When a substitutional K impurity at the Ru site (K_Ru) in RuSi (#221) is calculated with optB86b-vdW on r²SCAN geometries (remark: not checked against measurements; may not be converged with the cell's size), the heat of solution of potassium (references: bulk K and bulk Ru) is 7.05 eV.

We ran rev-vdW-DF2 on O in a subsurface interstitial site of stepped Ru(10-15) (most favorable subsurface site in the top 2.15 Å for the most weakly adsorbed atom at a coverage of 14.8 O atoms per nm² (15 per supercell), the rest left on the surface) (remark: this method missed its lab check on pure metals) and found that its energy with respect to surface-adsorbed O is 1.65 eV.